| crystal | space group | theory | formation energy [eV/atom] |
|---|---|---|---|
| Sr4RuO6 | #167 | r2SCAN | -2.62 |